| Compound | Symmetry | Case | Theory | Remark | Result | measured |
|---|---|---|---|---|---|---|
| L10 MnGa | P4/mmm | (110) surface, 15.3 Å film | DFT (PBE) | - | γ_surf 1.41 J/m² | - |
| tetragonal Pb2CSe2 | No. 119 | substitutional P on the C site (P_{C}), 1 in 5 | revPBE+D3(BJ) | - | N(E) within ~0.4 eV of EF 0.232 states/eV per atom | - |
| L21 LuCu2In(110) surface | - | 9.1 Å film | PBE+D3(BJ) | doubtful: it includes the strain energy of another functional's geometry | γ_surf 1.75 J/m² | - |
| LiF | Fm-3m | (110) surface, 4.3 Å film | LDA (VWN) | - | calculated Eg^dir 5.925 eV | bulk LiF (Fm-3m): band gap = 14.2 eV |
| WZ indium monoarsenide(10-10) surface | - | 14.9 Å film | DFT-LDA | - | valence band maximum below the vacuum level 4.93 eV | InAs (F-43m): ionisation energy = 5.31 eV (photothreshold) |
| InAlAsSb | R3m | (11-20) surface, 6.4 Å film | DFT (PBEsol) | - | valence band maximum below the vacuum level 4.95 eV | - |
| B1 lithium hydride(110) surface | - | 9.9 Å film | hybrid DFT (HSE06) | - | calculated bandgap energy 3.95 eV | - |
| PbSbAsO6 | P312 | (11-20) surface, 5.2 Å film | HSE06@PBE | - | electron affinity (EA) 3.63 eV | - |